First-principles data

Cu2HgSnSeS3 [Cm] was studied in AM05 (remark: doubtful: it includes the strain energy of another functional's geometry), where its energy of mixing from Cu2HgSnSe4 and Cu2HgSnS4 in the I-42m structure equals 2.583 meV/atom.